Simulation summary

We ran r²SCAN+rVV10 on the (112) facet of CuAu-ordered GaSb0.5As0.5 and found that its ionization energy is 4.86 eV. We ran r²SCAN+rVV10 on the (001) surface of SbPO4 (P4/nmm) and found that its ionization energy is 7.80 eV. We ran DFT-r2SCAN on the (101) surface of Rb2LaF5 (Pnma) and found that its ionization energy is 7.17 eV. We ran DFT-r2SCAN on the (100) facet of Cs2AuBi (Cmcm, no. 63) and found that its ionization energy is 1.57 eV. When the (01-12) facet of Rh2O3 (R-3c, no. 167) is calculated with DFT-r2SCAN, the ionization energy is 5.02 eV. When the (010) facet of KCuHfS3 (Cmcm, no. 63) is calculated with DFT-r2SCAN, the ionization energy is 1.99 eV. We ran DFT-r2SCAN on the (102) surface of BaMgSbF (P4/nmm) and found that its ionization energy is 3.63 eV. We ran r²SCAN+rVV10 on the (112) facet of CuAu-ordered In0.5Ga0.5Sb (P-4m2, no. 115) and found that its ionization energy is 4.71 eV.